{"compound": "Cd8Zn23CoTe32", "space_group": "P-42m", "method": "DFT (PBEsol)", "bulk modulus [GPa]": 48}
{"compound": "Sn₂Ag₃Si₃P₆", "space_group": "I4̄3m", "system": "(110) surface plane", "method": "band alignment in G0W0 (on r2SCAN's bands)", "remark": "a learned potential puts a cut that couldn't be used 0.14 J/m² lower", "ionisation energy by G0W0 [eV]": 5.49, "electron affinity by G0W0 [eV]": 4.97}
{"compound": "Zr2O", "space_group": "P312", "system": "(11-22) surface", "method": "the study of adsorption in HSE06+D4 (starting from r2SCAN's structures)", "adsorption energy of H by HSE06+D4 [eV]": -1.47}
{"compound": "SnCa₃Se₄", "space_group": "Cmmm", "method": "r2SCAN meta-GGA", "formation energy [eV/atom]": -1.82}